thallium copper gold oxide TlCuAuO4 (C2/c, monoclinic)
functional: r2SCAN
transport spin polarization for the optimal current direction: 0.0 %
maximum altermagnetic spin splitting: 0.00 eV
average altermagnetic spin splitting: 0.000 eV
altermagnetic (AM) stabilisation energy ΔE = min(E_non-AM) − min(E_AM): -3.2 meV per magnetic atom

Ca-Mn-Ag-Bi compound Ca3MnAgBi3 (Cc, monoclinic)
functional: r²SCAN+rVV10
transport spin polarization for the optimal current direction: 0.0 %
maximum altermagnetic spin splitting: 0.00 eV
average altermagnetic spin splitting: 0.000 eV
altermagnetic (AM) stabilisation energy ΔE = min(E_non-AM) − min(E_AM): -0.7 meV per magnetic atom

FeNF3 (P4/mmm, tetragonal)
functional: r²SCAN+U
transport spin polarization for the optimal current direction: 0.0 %
maximum altermagnetic spin splitting: 0.00 eV
average altermagnetic spin splitting: 0.000 eV

Cr(SO4)F (C2/c, monoclinic)
functional: r²SCAN+U
transport spin polarization for the optimal current direction: 0.0 %
maximum altermagnetic spin splitting: 0.00 eV
average altermagnetic spin splitting: 0.000 eV
altermagnetic (AM) stabilisation energy ΔE = min(E_non-AM) − min(E_AM): -2.9 meV per magnetic atom

rutile-type VF2
functional: r²SCAN+U
transport spin polarization for the optimal current direction: 0.0 %
maximum altermagnetic spin splitting: 0.00 eV
average altermagnetic spin splitting: 0.000 eV
altermagnetic (AM) stabilisation energy ΔE = min(E_non-AM) − min(E_AM): -4.4 meV per magnetic atom

NiAs-type CrSe (P63/mmc)
functional: r2SCAN
transport spin polarization for the optimal current direction: 0.0 %
maximum altermagnetic spin splitting: 0.00 eV
average altermagnetic spin splitting: 0.000 eV
altermagnetic (AM) stabilisation energy ΔE = min(E_non-AM) − min(E_AM): -217.8 meV per magnetic atom

vanadium fluoride VF4 (I4_1md, tetragonal)
functional: r²SCAN+U+rVV10
transport spin polarization for the optimal current direction: 0.0 %
maximum altermagnetic spin splitting: 0.00 eV
average altermagnetic spin splitting: 0.000 eV
altermagnetic (AM) stabilisation energy ΔE = min(E_non-AM) − min(E_AM): -10.2 meV per magnetic atom

double perovskite Ba2LuRuO6
functional: r2SCAN
transport spin polarization for the optimal current direction: 0.0 %
maximum altermagnetic spin splitting: 0.00 eV
average altermagnetic spin splitting: 0.000 eV